Calculated properties

DD-PBE0 on HSE06 geometries predicts that a K-on-Zn substitution in wurtzite zinc oxide (space group P6₃mc) (charge 0, spin 1/2, about Cs symmetry, nucleus: Zn with 4 O at 1.94 to 2.07 Å, 2.07 Å from the atom with the most spin) (remark: the isotropic part lacks core polarization) has a ⁶⁷Zn Fermi contact parameter a of -12.3 MHz and an axial hyperfine parameter b(⁶⁷Zn) (where A∥ = a + 2b) of 1.70 MHz.